Computed values

Compound; Space group; Case; Functional; Remark; Result
HfZrO4; P21; Al interstitial (Al_i), an ordered alloy; r2SCAN; -; "shortest Al–O separation, defect charge +3 1.81 Å; shortest Al–O separation, defect charge +2 1.82 Å; shortest Al–O separation, defect charge +1 1.80 Å; shortest Al–O separation, defect charge 0 1.82 Å; shortest Al–O separation, defect charge -1 1.83 Å"
alpha-quartz SiO2; P3221; B on Si's site next to C on O's site, charge 0, spin 1/2, about C1 symmetry, nucleus: O with 2 Si at 1.61 to 1.62 Å, 2.79 Å from the atom with the most spin; r2SCAN on HSE06 geometries; in a test radical the isotropic part was over 25% off the all-electron value; "Fermi contact hyperfine coupling a_iso of ¹⁷O -6.43 MHz; anisotropic ¹⁷O hyperfine coupling constant b (A∥ = a + 2b) -3.02 MHz"
gaseous ZrCl3(NEt2); -; -; PBE0-D3(BJ); -; "shortest Zr-Cl bond length (center to ligand) 2.343 Å; d_max(Zr-Cl), center to ligand 2.357 Å; Zr-N bond length (central atom to ligand) 1.967 Å; IAO charge on the central Zr 1.29 e; q(Zr) of the central atom from Bader analysis 2.36 e"
gas-phase reaction [GaH2Me]2 → 2 GaH2Me; -; -; a collision-limit estimate on PBE0-D3(BJ); not checked against measurements; "log10(k∞,max/s⁻¹) at 200 °C 5.7; log10(k∞,max/s⁻¹) at 300 °C 7.8; log10(k∞,max/s⁻¹) at 400 °C 9.2"
a-InGaZnO4 (cooling rate 270 K/ps); -; "In atom (bonded to 5 O; to 6 O without the defect; 2.58 Å from the defect) at an O vacancy holding one H (charge +1; as H on metal; the missing O was bonded to 2 In and 1 Ga; nearest metals Ga at 1.9 Å, In at 2.3 Å, In at 2.6 Å, Zn at 2.8 Å and In at 3.1 Å)"; r2SCAN; "not checked against measurements; a learned potential made the glass; without the cell's charged background, about 0.2 eV higher per unit of positive charge; with the core hole its sign may differ"; "initial-state indium 1s core-electron binding energy minus its mean value in the film without defects 0.50 eV; defect-induced initial-state shift in the In 1s binding energy of the same atom 0.34 eV"
gas-phase ion-pair formation e⁻ + SiH2(nPr) → SiH2⁻ + nPr⁺ (rearranged) + e⁻; -; -; PBE0-D3(BJ)//ωB97X-D3(BJ); not checked against measurements; thermochemical threshold at 0 K 8.71 eV
amorphous Ga2O3; -; "O atom (neighbours Ga at 1.87 Å (which has 4 O), Ga at 1.88 Å (5 O), Ga at 1.92 Å (3 O); 2.99 Å from the defect) at an O vacancy (charge +1; the missing O was bonded to 3 Ga; nearest metals Ga at 1.7 Å, Ga at 2.0 Å, Ga at 2.3 Å, Ga at 3.1 Å and Ga at 3.2 Å)"; LAK on r2SCAN geometries; "a learned potential made the glass; this form is never the stable one in HSE06"; "s contribution to the local spin moment in the PAW sphere 0.007 electrons; l = 1 projected spin population in the atom's PAW augmentation sphere 0.063 electrons"
clean (110) facet of W; -; "MoOCl4 adsorbed on a full inhibitor layer of aniline (bound by aniline → C6H6N* + ½ H2; 2.0 per nm²), 1.48 nm² cell"; transition-state theory on r2SCAN+rVV10; "not checked against measurements; with estimated vibrations"; "molecular desorption activation energy from the local Arrhenius slope at 400 °C 5.58 eV; log10(ν_des / s⁻¹) for desorption of the intact molecule at 400 °C 18.0; log10 k_des (k_des in s⁻¹) for desorption of the intact molecule at 250 °C -35.9; log10 k_des (k_des in s⁻¹) for desorption of the intact molecule at 400 °C -23.8; log10 k_des (k_des in s⁻¹) for desorption of the intact molecule at 550 °C -16.2"
near-interface oxygen vacancy in a-HfO2/a-InGa3Zn2O8; -; 1.0 Å into the amorphous HfO2 from interface 1, at a site bonded to 3 Hf; HISS; "one site in one model; one charge is only metastable; the same calculation in HSE06 missed its lab check"; (+1/0) charge transition level above the a-InGa3Zn2O8 VBM 4.61 eV
Σ59 (553)[1-10] symmetric tilt grain boundary in bcc Mo; -; -; RPBE; not checked against measurements; ideal work of separation 3.80 J/m^2
solution-phase equilibrium C2H3O2⁻ + [Mg(H2O)6]²⁺ ⇌ [Mg(C2H3O2)(H2O)5]⁺ + H2O (solvent: water); -; ligand, in any protonation state: acetate; ωB97M-V/SMD//B3LYP-D4 with no outer waters; "this method missed its lab check; the method's mean absolute error on like measurements is 8.1 log units"; "log₁₀ K_bind (25 °C) 6.2; standard Gibbs free energy of reaction at 25 °C -35.3 kJ mol⁻¹"
(001)-oriented tetragonal SrTiO3 with a clean SrO-terminated surface; -; "etch step *OH + *OH → *O + H2O(g) (H2O forming from OH and a neighbouring OH; once the site has reacted with 2 HBr), 1.21 nm² cell"; r2SCAN+rVV10; the initial surface may have a lower form; zero-point energy correction to the reaction energy, products separated -0.09 eV
the reaction CH3CH2OH* → CH3CHOH* + H* on Ir(111); -; -; r2SCAN+rVV10//rev-vdW-DF2; the same calculation in rev-vdW-DF2 missed its lab check; "energy barrier for the surface reaction from the adsorbed initial state 0.70 eV; ETS relative to the gas-phase reactant -0.30 eV"
TiN(001)/m-HfO2(010)/TiN(001) stack; -; "Hf atom (bonded to 5 O at 1.99 to 2.21 Å and 1 N at 2.17 Å; bonded to the added O; 2.2 Å into the monoclinic HfO2(010) from the electrode's outer plane) at interstitial O (2.1 Å into the monoclinic HfO2(010) from the electrode's outer plane) in a stack"; PBEsol ΔSCF on r2SCAN geometries; "atoms' shifts narrowly missed their lab check; one small model of the interface; the stack has a lower, rebuilt form; includes a wider rearrangement of the stack; atoms move off their sites; without the defect, a final state screened by an electron from the metal, up to 1 eV under the poorly screened one; a final state screened by an electron from the metal, up to 1 eV under the poorly screened one; the frozen core made Hf's shifts 21% too large in test molecules"; "EB(Hf 4f, with defect) − EB(Hf 4f, same atom without defect) -0.69 eV; initial-state contribution to the Hf 4f core-level shift relative to the same atom without the defect -0.83 eV; Hf 4f ΔBE, final-state part (with defect minus without, same atom) 0.14 eV"
amorphous oxide with a metal composition of In:Ga:Zn = 1:3:6; -; "Zn atom (neighbours O at 1.85, 1.90 and 1.93 Å; nearest metal Ga at 3.18 Å; 2.32 Å from the defect) at an O vacancy (charge +2; the missing O was bonded to 1 In and 2 Zn; nearest metals In at 2.1 Å, Zn at 2.3 Å, Zn at 3.0 Å, Ga at 3.3 Å and Zn at 3.4 Å)"; LAK ΔSCF on r2SCAN geometries; "not checked against measurements; a learned potential made the glass; without the cell's charged background, about 0.2 eV higher per unit of positive charge"; core-electron binding energy shift ΔCEBE of Zn 2p from the Zn mean in the defect-free film 0.67 eV
amorphous Al2O3 surface with an OH density of 7.2 nm⁻²; -; "reaction Mo(cht)(CO)3 → Mo(cht)(CO)2* + CO (Mo(cht)(CO)3 = tricarbonyl(cycloheptatriene)molybdenum) at a full inhibitor layer of (dimethylamino)trimethylsilane (bound by SiMe3(NMe2) + H* → SiC3H9* + C2H7N; 2.7 per nm²), 1.11 nm² cell, gas at 10 Pa"; transition-state theory on optB88-vdW//r2SCAN+rVV10; "not checked against measurements; a spectator ligand has slipped on or left its metal; one patch of a glass that a learned potential made; the slab has a lower form; with estimated vibrations"; "log10 of the net rate per site in s⁻¹ at 150 °C, ignoring competing reactions -18.8; log10 of the net rate per site in s⁻¹ at 250 °C, ignoring competing reactions -15.6; log10 of the net rate per site in s⁻¹ at 350 °C, ignoring competing reactions -13.4"
monoclinic HfO2; -; F–F defect pair (F_O–F_O), charge -1, spin 1/2, on the O site with 3 Hf at a mean 2.08 Å and the O site with 3 Hf at a mean 2.08 Å, about C1 symmetry, nucleus: Hf with 6 O at 2.03 to 2.39 Å and 1 F at 2.33 Å, 3.56 Å from the atom with the most spin; PBEsol on HSE06 geometries; "hardly checked against measurements for such a metal; the orbital term is left out, and may be large; the isotropic part lacks core polarization"; "¹⁷⁷Hf Fermi contact hyperfine interaction -22.1 MHz; axial hyperfine constant b of hafnium-177 with A∥ = a + 2b -1.11 MHz"
Sr-doped polar orthorhombic ZrO2 (Pca2₁) with Sr on 3.12% of cation sites and charge-compensating vacancies on 1.56% of O sites; -; (111) film at +1% biaxial strain, one quasi-random Zr31SrO63 cell; PBEsol; not checked against measurements; "⟨ε^S⟩, static relative permittivity 27.6; film k value (static, out-of-plane, fixed strain) 27.3; average high-frequency dielectric constant ε∞ 5.44; ε11^S (static, a = long axis) 23.5; static relative permittivity εr along the b axis at constant strain 29.6; ε33^S (static, polar axis c) 29.8"
Gd–Ge co-doped polar o-phase ZrO2 (Pca2_1) with Gd on 12.5% and Ge on 6.25% of cation sites, compensated by vacancies on 3.12% of O sites; -; stress-free, one quasi-random Zr26Gd4Ge2O62 cell, single domain, axis 1 the long one and 3 along the polarization as counted from fluorite; r2SCAN+rVV10; "not checked against measurements; the polar phase is strongly distorted"; "C44 61 GPa; C55 59 GPa; C66 80 GPa"
W_6 on clean α-MoO3(010); -; lowest form found, unreacted with the surface; r2SCAN+rVV10; "this method missed its lab check; an atom lies within the surface; a larger cell may hold a lower, longer shape; rests on an intact structure that is metastable against reacting with the surface"; E_frag (4 + 2 atoms, fragments adsorbed) -1.87 eV
HCN adsorbed on Al/Sc-terminated Al3Sc(111); -; -; detailed balance with unit sticking on optB88-vdW//rev-vdW-DF2; the same calculation in rev-vdW-DF2 missed its lab check on binding energies; "log10 of the desorption rate constant in s⁻¹ at 200 °C -2.0; log10 of the desorption rate constant in s⁻¹ at 300 °C 1.3; log10 of the desorption rate constant in s⁻¹ at 400 °C 3.6"
amorphous indium zinc oxide (In:Zn = 2:1 in atomic ratio) with interstitial hydrogen; -; 32 sampled sites that can trap electrons, Fermi level at the conduction band minimum; HISS; a learned potential made the glass; proportion of sites with equilibrium charge state +1 100 %
polar orthorhombic (Pca21) HfO2 with La on 6.25% of the cation sites and compensating vacancies on 1.56% of the O sites; -; (111) film at -2% biaxial strain, one quasi-random Hf30La2O63 cell, single domain, axis 1 the long one and 3 along the polarization as counted from fluorite; r2SCAN+rVV10; not checked against measurements; "piezoelectric coefficient e33 -1.85 C m⁻²; piezoelectric coefficient e31 -1.25 C m⁻²; piezoelectric coefficient e32 -1.71 C m⁻²; piezoelectric coefficient e15 -0.42 C m⁻²; piezoelectric coefficient e24 0.63 C m⁻²"
bare (100)-oriented TiN relative to amorphous Si3N4 with surface group densities of 4.3 nm⁻² for NH2 and 4.3 nm⁻² for NH; -; "initial uptake of bis(ethylcyclopentadienyl)ruthenium after the inhibitor N,N-dimethylaniline (100 Pa; a layer with a one-molecule gap in each cell wherever it stays), precursor at 10 Pa"; transition-state theory on optB88-vdW//r2SCAN+rVV10 (no better than guessing on published processes); "r2SCAN+rVV10 missed its lab check on sticking probabilities; first steps on ideal surfaces, not a film's selectivity; one patch of a glass that a learned potential made; the limits are for a further step that takes 1 s or no time; the slab has a lower form; this approach missed its lab check on selectivity"; "lower bound of log10 of the TiN(100)-to-Si3N4 uptake-rate ratio at 150 °C 14.2; lower bound of log10 of the TiN(100)-to-Si3N4 uptake-rate ratio at 250 °C 11.6; lower bound of log10 of the TiN(100)-to-Si3N4 uptake-rate ratio at 350 °C 9.8; upper limit of the common logarithm of the ratio of the uptake rate on the (100) surface of TiN to that on Si3N4 at 150 °C 17.1; upper limit of the common logarithm of the ratio of the uptake rate on the (100) surface of TiN to that on Si3N4 at 250 °C 13.9; upper limit of the common logarithm of the ratio of the uptake rate on the (100) surface of TiN to that on Si3N4 at 350 °C 11.8"